IrPSe (space group P2_13); PET-OMat-S (machine-learned potential); E_f -0.64 eV/atom
ScCoNi2B2 (space group Cccm); MS-B86bl; E_f -0.53 eV/atom
Ba2MgSeO6 (space group Fm-3m); DFT-PBEsol; E_f -2.19 eV/atom
In2Al4P3Sb3 (space group P3m1); PBEsol+D3(BJ) (remark: doubtful: it includes the strain energy of another functional's geometry); E_f -0.12 eV/atom
LiCu2VSe4 (space group P-42m); DFT-HSE06; E_f -0.78 eV/atom
CaLu2SnO6 (space group R3); WC (remark: doubtful: it includes the strain energy of another functional's geometry); E_f -2.93 eV/atom
Pd4GeSi (space group P4mm); DFT-PBEsol; E_f -0.61 eV/atom
Ta2MoNi (space group P4/mmm); PET-OMat-S (machine-learned potential); E_f -0.15 eV/atom
Ca4Ga6O13 (space group I-43m); TM; E_f -2.28 eV/atom
Rb2BaSnI6 (space group R3); DFT-HSE06; E_f -1.48 eV/atom
In2Ga2N3As (space group Cm); DFT-HSE06; E_f 0.00 eV/atom
InAl2NSb2 (space group Cm); r2SCAN+SOC; E_f -0.29 eV/atom
CuTaO3 (space group C2/m); DFT-r2SCAN; E_f -2.27 eV/atom
HfPdZn2 (space group P4/mmm); DFT-HSE06; E_f -0.35 eV/atom
Cd2SSe (space group I-42d); DFT-PBEsol; E_f -0.60 eV/atom
Ba2Ag2AsSb (space group P-6m2); DFT-r2SCAN; E_f -0.93 eV/atom